HSE06 predicts that Pd_i in trigonal yttrium oxyfluoride (with the pure elements as reservoirs) (remark: a lower state may be missing; a hybrid suits this metal reservoir poorly; not checked against measurements) has an energy of formation for net charge 0 with the electron chemical potential at the VBM of 4.34 eV and an energy of formation for net charge -2 with the electron chemical potential at the VBM of 15.79 eV.
r2SCAN predicts that a freestanding 1.83-nm-thick (001)-oriented thin film of zirconium disilicide (space group #63) (10 atomic layers) has an electronic density of states at the Fermi energy, N(EF) of 0.276 states/(eV atom).
HSE06 predicts that the Ge_Al-Zr_Al associate in w-aluminum nitride (in its lowest form at each charge) (remark: not checked against measurements) has an acceptor ionization energy (-1/0) of 4.46 eV, a pressure coefficient of ε(0/-1) − EV of 7 meV/GPa and a shift per unit pressure of the (0/-1) trap depth measured from the conduction band edge, EC − ET of 36 meV/GPa.
r2SCAN gives an O atom (bonded to 3 In and 2 Zn at 2.09 to 2.38 Å) in amorphous indium gallium zinc oxide with an atomic ratio of In:Ga:Zn = 2:1:3 (defect-free, quenched sample 6) (remark: such values missed their lab check; a learned potential made the glass) a ¹⁷O NMR quadrupolar coupling parameter C_Q of -2.40 MHz and an EFG asymmetry parameter η of 0.72.